Mg2Cd3S2Se3 in Cm, point defect Cu_Mg (next to 1 S and 3 Se), substitution level 1/6 by r²SCAN+D3(BJ) → net spin moment of the cell 0.922 μB, largest spin moment on one atom 0.338 μB
Sr4N2HBr in R-3m, neutral point defect V_Sr (3-fold site), 32 atoms/cell by BLYP+D3 → net spin moment of the cell 1.994 μB, largest spin moment on one atom 0.621 μB
Ga5Al2P4Sb3 in Cm, Ge substituting for Sb (site 2 of 3), 1 in 9 by r²SCAN+D3(BJ)-ATM (remark: doubtful) → net spin moment of the cell 0.471 μB, largest spin moment on one atom 0.045 μB
cubic BaZrO3 in Pm-3m, Co substituting for Zr, 1 in 8 by LDA (remark: doubtful) → net spin moment of the cell 1 μB, largest spin moment on one atom 0.736 μB
zircon-type ZrSiO4, point defect Ag_Si, substitution level 1/6 by PBEsol → net spin moment of the cell 0.999 μB, largest spin moment on one atom 0.241 μB
β-zinc diphosphide, point defect Br_Zn (site 1 of 2), substitution level 1/16 by BLYP (remark: doubtful) → net spin moment of the cell 0.243 μB, largest spin moment on one atom 0.034 μB
MoPd12Sn3 in P4/mmm, neutral point defect V_Sn (site 2 of 2), 32 atoms/cell by PBEsol (remark: doubtful) → net spin moment of the cell 0.753 μB
Mo2V2S5Se3 in P1, point defect In_Mo (next to 3 S and 3 Se), substitution level 1/4 by r²SCAN+D3(BJ)-ATM (remark: doubtful) → net spin moment of the cell 2.26 μB
Zr2Fe3Ni in R-3m, neutral point defect Fe_Ni, 24 atoms/cell by PBEsol (remark: not the ground state; doubtful) → net spin moment of the cell 15.38 μB
Cd2SeTe in P3m1, point defect Bi_Cd (next to 1 Se and 3 Te), substitution level 1/16 by BLYP (remark: doubtful: the moment doesn't fit the electron count, so bands are partly filled on this k-mesh) → net spin moment of the cell 0.662 μB, largest spin moment on one atom 0.326 μB
CsCrVCl6 in P312, neutral point defect Li_i, 27 atoms/cell by BLYP+U → net spin moment of the cell 19 μB, largest spin moment on one atom 3.301 μB
monoclinic wolframite scandium niobate, point defect Mn_Sc, substitution level 1/4 by PBEsol → net spin moment of the cell 4 μB, largest spin moment on one atom 3.273 μB
InGa4Al2P7 in R3m, neutral point defect Ga_P (site 4 of 7), 42 atoms/cell by N12 (remark: doubtful: the moment doesn't fit the electron count, so bands are partly filled on this k-mesh) → net spin moment of the cell 1.745 μB, largest spin moment on one atom 0.271 μB
potassium ferrite in I-42d, point defect Co_Fe, substitution level 1/8 by PBEsol+U → net spin moment of the cell 1.001 μB, largest spin moment on one atom 4.058 μB
In2Ga4P3Sb3 in P3m1, neutral point defect V_P (next to 1 Ga and 3 In), 48 atoms/cell by LDA (remark: doubtful) → net spin moment of the cell 0.001 μB, largest spin moment on one atom 0.000 μB
RbK2SbBr6 in R3, point defect Te_Br (site 2 of 2), substitution level 1/18 by mTASK → net spin moment of the cell 1 μB, largest spin moment on one atom 0.508 μB